Calculated properties

Calculations on SnNi5 (P-62m) with PET-OMat-S (machine-learned potential) yield an isotropic shear modulus μ (Hill approximation) of 57.16 GPa, a Hill Young's modulus EH of 154.6 GPa, an elastic stiffness coefficient c11 of 253.4 GPa, an elastic stiffness coefficient c12 of 153.0 GPa, an elastic stiffness coefficient c13 of 115.5 GPa and an elastic stiffness coefficient c33 of 296.1 GPa.
Calculations on Pd3Au (Cmmm) with CHGNet 0.3.0 (machine-learned potential) yield an isotropic shear modulus μ (Hill approximation) of 17.71 GPa, a Hill Young's modulus EH of 51.11 GPa, a νH of 0.443, a longitudinal wave speed cL in a polycrystal of 3.601 km s⁻¹, a vt (polycrystal) of 1.151 km s⁻¹ and a ΘD (elastic) of 154.8 K.